Calculated properties

MgY2ScC (P4/mmm); OFR2; mean density of states in a window of roughly ±0.2 eV centred on EF 1.034 states/eV per atom